Relaxed structures from a DFT study of dicobalt hexacarbonyl tert-butylacetylene adsorbed on bare GaAs(110)

They can include metastable forms and reference structures, such as a clean host or a free molecule. Learned potentials proposed many of the starting structures, and made any amorphous part.

A slab (As30C12Co2Ga30H10O6), relaxed in r2SCAN+rVV10 with the first 24 atoms held:
90
Lattice="11.9803 0 0 0 11.2952 0 0 0 32" pbc="T T F"
As 1.997 1.584 5
As 5.99 1.583 5.001
As 9.984 1.584 5
As 1.997 7.231 5
As 5.99 7.231 5
As 9.984 7.231 5
Ga 0 0.397 5.671
Ga 3.993 0.396 5.671
Ga 7.987 0.396 5.671
Ga 0 6.044 5.671
Ga 3.993 6.044 5.671
Ga 7.987 6.044 5.671
Ga 1.996 2.787 7.159
Ga 5.99 2.787 7.159
Ga 9.984 2.787 7.159
As 0 4.211 7.239
As 3.993 4.21 7.239
As 7.987 4.21 7.239
Ga 1.997 8.434 7.158
Ga 5.99 8.434 7.159
Ga 9.984 8.434 7.158
As 0 9.858 7.238
As 3.994 9.858 7.238
As 7.987 9.858 7.238
Ga 3.991 -0.001 9.232
Ga 7.985 0.004 9.227
As 1.998 1.438 9.236
As 5.988 1.436 9.229
As 9.986 1.432 9.226
Ga 0.003 5.639 9.241
Ga 3.992 5.643 9.235
Ga 7.989 5.644 9.236
As 1.997 7.076 9.231
As 5.99 7.075 9.228
As 9.987 7.075 9.226
Ga 0.005 11.294 9.232
As 0.001 4.215 11.244
As 3.992 4.216 11.237
As 7.99 4.215 11.24
As 0.009 9.851 11.219
As 3.992 9.852 11.221
As 7.986 9.857 11.21
Ga 1.997 2.789 11.315
Ga 5.989 2.795 11.296
Ga 9.988 2.787 11.294
Ga 2 8.422 11.307
Ga 5.992 8.435 11.292
Ga 9.983 8.44 11.285
Ga 0.019 0.385 12.786
Ga 3.983 0.388 12.787
Ga 7.989 0.381 12.786
Ga 11.978 6.034 12.837
Ga 3.996 6.053 12.805
Ga 7.991 6.06 12.804
As 5.985 1.572 13.436
As 9.996 1.562 13.435
As 9.983 7.265 13.443
As 2.001 1.584 13.477
As 2 7.237 13.477
As 5.992 7.254 13.456
H 8.036 3.37 14.767
H 5.301 4.406 15.366
O 11.563 4.713 15.388
C 8.113 3.515 15.834
C 10.614 4.733 16.032
H 5.815 5.859 16.246
O 7.591 11.198 16.193
C 5.303 4.9 16.342
H 5.255 2.154 16.487
C 8.019 0.873 16.624
H 4.27 5.099 16.637
O 8.079 7.415 16.608
C 8.475 6.347 16.713
O 11.543 1.651 16.831
C 7.388 3.735 16.936
C 10.441 1.911 16.977
Co 9.104 4.731 16.979
Co 8.734 2.337 17.26
C 5.981 4.001 17.388
C 5.225 2.664 17.452
H 4.18 2.852 17.708
H 5.653 2.007 18.211
C 9.512 4.935 18.692
H 6.438 5.654 18.723
C 5.954 4.676 18.759
C 8.475 2.123 19.016
H 4.922 4.817 19.084
H 6.466 4.068 19.506
O 9.775 5.046 19.799
O 8.274 1.958 20.128

A slab (As30C12Co2Ga30H10O6), relaxed in r2SCAN+rVV10 with the first 24 atoms held:
90
Lattice="11.9803 0 0 0 11.2952 0 0 0 32" pbc="T T F"
As 1.997 1.584 5
As 5.99 1.583 5.001
As 9.984 1.584 5
As 1.997 7.231 5
As 5.99 7.231 5
As 9.984 7.231 5
Ga 0 0.397 5.671
Ga 3.993 0.396 5.671
Ga 7.987 0.396 5.671
Ga 0 6.044 5.671
Ga 3.993 6.044 5.671
Ga 7.987 6.044 5.671
Ga 1.996 2.787 7.159
Ga 5.99 2.787 7.159
Ga 9.984 2.787 7.159
As 0 4.211 7.239
As 3.993 4.21 7.239
As 7.987 4.21 7.239
Ga 1.997 8.434 7.158
Ga 5.99 8.434 7.159
Ga 9.984 8.434 7.158
As 0 9.858 7.238
As 3.994 9.858 7.238
As 7.987 9.858 7.238
Ga 3.998 0.001 9.229
Ga 7.987 0.001 9.232
Ga 11.976 0 9.229
As 1.997 1.429 9.225
As 5.991 1.437 9.236
As 9.983 1.437 9.236
Ga -0.001 5.644 9.233
Ga 3.994 5.643 9.233
Ga 7.987 5.64 9.235
As 1.997 7.078 9.229
As 5.993 7.076 9.232
As 9.981 7.076 9.232
As 0.002 4.219 11.226
As 3.991 4.218 11.228
As 7.987 4.21 11.238
As 3.999 9.847 11.211
As 11.975 9.847 11.211
As 7.987 9.858 11.223
Ga 1.996 2.794 11.286
Ga 5.985 2.792 11.311
Ga 9.989 2.793 11.311
Ga 1.997 8.435 11.299
Ga 5.997 8.428 11.305
Ga 9.978 8.428 11.306
Ga 4.004 0.373 12.779
Ga 7.987 0.389 12.797
Ga 11.97 0.374 12.78
Ga 0.009 6.032 12.825
Ga 3.986 6.033 12.824
Ga 7.987 6.048 12.803
As 1.997 1.554 13.416
As 5.987 1.573 13.47
As 9.987 1.573 13.469
As 5.99 7.236 13.465
As 9.985 7.235 13.466
As 1.997 7.26 13.452
O 0.178 4.415 14.883
O 3.824 4.436 14.912
C 0.42 3.765 15.798
C 3.556 3.777 15.812
O 3.616 0.014 16.43
O 0.321 0.013 16.454
C 3.446 1.099 16.744
H 2.612 6.194 16.713
C 0.492 1.099 16.762
H 0.859 6.202 16.952
Co 0.748 2.801 17.247
Co 3.199 2.798 17.245
C 1.82 6.349 17.447
H 1.87 7.39 17.774
C 4.69 2.991 18.145
C 11.23 3.025 18.127
C 1.974 3.97 18.241
C 1.976 5.415 18.646
O 5.662 3.09 18.738
O 10.248 3.146 18.699
H 4.143 5.63 18.665
C 1.976 2.728 18.75
H 11.833 5.476 19.139
C 3.304 5.715 19.357
C 0.815 5.639 19.626
H 1.976 2.191 19.686
H 3.287 6.735 19.745
H 0.836 6.67 19.988
H 3.47 5.03 20.192
H 0.888 4.97 20.485

A slab (As30C12Co2Ga30H10O6), relaxed in r2SCAN+rVV10 with the first 24 atoms held:
90
Lattice="11.9803 0 0 0 11.2952 0 0 0 32" pbc="T T F"
As 1.997 1.584 5
As 5.99 1.583 5.001
As 9.984 1.584 5
As 1.997 7.231 5
As 5.99 7.231 5
As 9.984 7.231 5
Ga 0 0.397 5.671
Ga 3.993 0.396 5.671
Ga 7.987 0.396 5.671
Ga 0 6.044 5.671
Ga 3.993 6.044 5.671
Ga 7.987 6.044 5.671
Ga 1.996 2.787 7.159
Ga 5.99 2.787 7.159
Ga 9.984 2.787 7.159
As 0 4.211 7.239
As 3.993 4.21 7.239
As 7.987 4.21 7.239
Ga 1.997 8.434 7.158
Ga 5.99 8.434 7.159
Ga 9.984 8.434 7.158
As 0 9.858 7.238
As 3.994 9.858 7.238
As 7.987 9.858 7.238
Ga 0.001 0 9.232
Ga 3.99 0.001 9.229
Ga 7.991 0.001 9.229
As 1.996 1.437 9.236
As 5.99 1.43 9.226
As 9.985 1.437 9.236
Ga 0 5.641 9.236
Ga 3.992 5.643 9.233
Ga 7.988 5.643 9.233
As 1.994 7.076 9.232
As 5.99 7.077 9.229
As 9.986 7.076 9.231
As 0 4.21 11.238
As 3.996 4.219 11.228
As 7.985 4.218 11.227
As 3.988 9.848 11.211
As 7.993 9.847 11.211
As 0.001 9.858 11.224
Ga 2.002 2.793 11.312
Ga 5.99 2.794 11.287
Ga 9.978 2.793 11.311
Ga 1.992 8.428 11.306
Ga 5.99 8.436 11.298
Ga 9.99 8.429 11.304
Ga 0 0.39 12.797
Ga 3.983 0.374 12.78
Ga 7.996 0.374 12.78
Ga 0.001 6.049 12.803
Ga 4.003 6.033 12.826
Ga 7.98 6.034 12.824
As 5.99 1.554 13.417
As 2 1.573 13.47
As 9.98 1.573 13.469
As 1.998 7.235 13.467
As 9.984 7.237 13.464
As 5.991 7.262 13.451
O 4.194 4.416 14.905
O 7.832 4.447 14.898
C 4.447 3.776 15.823
C 7.577 3.778 15.795
O 7.616 0.006 16.406
O 4.319 0.034 16.501
H 6.495 6.183 16.644
C 7.461 1.093 16.722
C 4.507 1.119 16.803
H 4.777 6.197 17.068
Co 7.24 2.794 17.227
Co 4.79 2.821 17.276
C 5.785 6.349 17.456
H 5.871 7.393 17.764
C 8.75 2.971 18.099
C 3.309 3.075 18.177
C 6.044 3.98 18.245
H 8.223 5.671 18.456
C 6.066 5.427 18.642
O 9.735 3.062 18.671
C 6.046 2.738 18.757
O 2.339 3.219 18.764
C 7.45 5.751 19.223
H 4 5.445 19.34
H 7.454 6.774 19.604
H 6.059 2.203 19.693
C 5 5.643 19.727
H 7.704 5.077 20.044
H 5.029 6.681 20.065
H 5.176 4.994 20.586

A slab (As30C12Co2Ga30H10O6), relaxed in r2SCAN+rVV10 with the first 24 atoms held:
90
Lattice="11.9803 0 0 0 11.2952 0 0 0 32" pbc="T T F"
As 1.997 1.584 5
As 5.99 1.583 5.001
As 9.984 1.584 5
As 1.997 7.231 5
As 5.99 7.231 5
As 9.984 7.231 5
Ga 0 0.397 5.671
Ga 3.993 0.396 5.671
Ga 7.987 0.396 5.671
Ga 0 6.044 5.671
Ga 3.993 6.044 5.671
Ga 7.987 6.044 5.671
Ga 1.996 2.787 7.159
Ga 5.99 2.787 7.159
Ga 9.984 2.787 7.159
As 0 4.211 7.239
As 3.993 4.21 7.239
As 7.987 4.21 7.239
Ga 1.997 8.434 7.158
Ga 5.99 8.434 7.159
Ga 9.984 8.434 7.158
As 0 9.858 7.238
As 3.994 9.858 7.238
As 7.987 9.858 7.238
As 1.999 1.427 9.227
As 5.989 1.427 9.231
As 9.983 1.426 9.227
Ga 3.997 5.646 9.232
Ga 7.984 5.646 9.233
Ga 11.978 5.652 9.228
As 1.998 7.08 9.226
As 5.99 7.085 9.236
As 9.981 7.082 9.227
Ga 0.001 11.29 9.237
Ga 3.995 11.286 9.24
Ga 7.984 11.29 9.235
As 4 4.202 11.219
As 7.983 4.201 11.219
As 11.978 4.207 11.21
As 0.002 9.862 11.241
As 3.992 9.862 11.244
As 7.984 9.862 11.236
Ga 1.994 2.791 11.287
Ga 5.991 2.771 11.308
Ga 9.984 2.784 11.292
Ga 2 8.434 11.295
Ga 5.988 8.436 11.314
Ga 9.98 8.441 11.294
Ga 0 0.41 12.807
Ga 3.986 0.387 12.838
Ga 7.986 0.401 12.806
Ga 0.002 6.026 12.785
Ga 4.01 6.031 12.786
Ga 7.973 6.033 12.783
As 1.992 1.617 13.445
As 2.008 7.209 13.435
As 9.976 7.214 13.432
As 5.99 1.586 13.478
As 9.981 1.603 13.458
As 5.993 7.23 13.476
H 0.027 9.006 14.763
H 9.25 9.977 15.346
O 3.525 10.395 15.43
C 0.093 9.143 15.831
C 2.568 10.402 16.064
O 11.611 5.523 16.17
H 9.713 0.136 16.252
C 9.227 10.457 16.329
H 9.256 7.705 16.442
O 11.958 1.74 16.593
C 0.042 6.497 16.61
H 8.184 10.62 16.613
C 0.391 0.68 16.711
O 3.549 7.328 16.83
C 11.334 9.338 16.929
C 2.442 7.573 16.976
Co 1.046 10.373 16.991
Co 0.728 7.97 17.256
C 9.197 8.205 17.411
C 9.917 9.562 17.371
H 8.143 8.362 17.652
H 9.631 7.553 18.17
C 9.859 10.219 18.749
C 1.422 10.587 18.711
H 10.32 11.208 18.731
C 0.467 7.745 19.01
H 8.82 10.333 19.065
H 10.376 9.614 19.496
O 1.663 10.705 19.822
O 0.265 7.572 20.12

A slab (As30C12Co2Ga30H10O6), relaxed in r2SCAN+rVV10 with the first 24 atoms held:
90
Lattice="11.9803 0 0 0 11.2952 0 0 0 32" pbc="T T F"
As 1.997 1.584 5
As 5.99 1.583 5.001
As 9.984 1.584 5
As 1.997 7.231 5
As 5.99 7.231 5
As 9.984 7.231 5
Ga 0 0.397 5.671
Ga 3.993 0.396 5.671
Ga 7.987 0.396 5.671
Ga 0 6.044 5.671
Ga 3.993 6.044 5.671
Ga 7.987 6.044 5.671
Ga 1.996 2.787 7.159
Ga 5.99 2.787 7.159
Ga 9.984 2.787 7.159
As 0 4.211 7.239
As 3.993 4.21 7.239
As 7.987 4.21 7.239
Ga 1.997 8.434 7.158
Ga 5.99 8.434 7.159
Ga 9.984 8.434 7.158
As 0 9.858 7.238
As 3.994 9.858 7.238
As 7.987 9.858 7.238
As 1.997 1.43 9.229
As 5.994 1.429 9.232
As 9.981 1.429 9.232
Ga 3.998 5.647 9.23
Ga 7.987 5.646 9.234
Ga 11.976 5.647 9.23
As 1.997 7.076 9.221
As 5.992 7.083 9.236
As 9.983 7.084 9.236
Ga 3.996 11.293 9.234
Ga 7.987 11.288 9.234
Ga 11.979 11.292 9.234
As 4 4.199 11.212
As 7.988 4.21 11.227
As 11.975 4.198 11.211
As 0.002 9.866 11.231
As 3.993 9.867 11.229
As 7.988 9.858 11.235
Ga 1.997 2.786 11.299
Ga 5.996 2.779 11.307
Ga 9.979 2.778 11.307
Ga 1.998 8.444 11.275
Ga 5.987 8.441 11.309
Ga 9.989 8.44 11.31
Ga 0.011 0.388 12.826
Ga 3.985 0.388 12.825
Ga 7.987 0.399 12.802
Ga 4.005 6.024 12.777
Ga 7.988 6.04 12.798
Ga 11.972 6.023 12.777
As 1.998 7.209 13.399
As 1.998 1.614 13.454
As 5.991 1.586 13.468
As 9.985 1.584 13.469
As 5.987 7.224 13.467
As 9.989 7.223 13.468
O 0.29 10.084 15.073
O 3.724 10.087 15.053
C 0.506 9.331 15.909
C 3.521 9.334 15.891
O 0.307 5.519 16.212
O 3.73 5.524 16.189
C 0.502 6.57 16.616
C 3.539 6.574 16.598
Co 3.248 8.213 17.244
Co 0.798 8.209 17.258
C 4.763 8.504 18.075
C 11.272 8.497 18.106
C 2.028 9.174 18.409
O 5.757 8.721 18.595
O 10.283 8.711 18.637
C 2.032 7.876 18.751
H 2.03 10.17 18.822
H 1.219 5.235 18.944
H 2.987 5.273 18.987
C 2.083 5.502 19.553
C 2.041 6.976 19.951
H 11.86 6.948 20.227
H 4.195 7.071 20.27
H 2.075 4.874 20.447
C 0.773 7.249 20.774
C 3.275 7.314 20.801
H 0.687 8.307 21.028
H 3.295 8.374 21.064
H 0.81 6.674 21.702
H 3.253 6.73 21.724
